DFT results

Formula & Space group & System & measured & Theory & Remark & Calculated E_gap [eV] \\
\hline
BiSb & P4/mmm & started as Pm & - & WC & - & 0.00 \\
Zr2ScKO6 & P4/mmm & - & - & r2SCAN & - & 2.03 \\
Al3NP2 & P3m1 & on the lattice of Ga3NP2 & - & PBE0 & - & 1.61 \\
PbF2 & P41212 & on the lattice of SnF2 & unstrained PbF2 (phase not stated): band gap = 5.8 eV (300 K) & HSE06@PBE & - & 5.41 \\
CuPtGe2 & Pnnm & - & - & LDA & - & 0.00 \\
Ge8SSe7 & Pm & -3% biaxial strain in the (001) plane & - & HSE06@PBE & doubtful: the step to a band edge, which was taken from another method's bands, may not hold here & 0.43 \\
ZnCdMg6Se8 & Cmmm & +0.5% biaxial strain in the (100) plane & - & SCAN & - & 0.70 \\
Hg2CaSb2 & I4/mmm & at 4 GPa & - & PBE & - & 0.00 \\
Nb2RbO6 & Fd-3m & on the lattice of RbW2O6 & - & PW91 & - & 0.00 \\
Cd5Se2Te3 & R3m & - & CdSe0.4Te0.6 (alloy): band gap = 1.32 eV (minimum of gap versus composition) & PBE0 & - & 1.55 \\
boron arsenide (BAs) & - & atomically thin sheet & - & PBE & - & 0.75 \\
Sn4S2SeTe & Pm & +1% biaxial strain in the (100) plane, other dimensions held & - & PBE0@PBE & - & 1.55 \\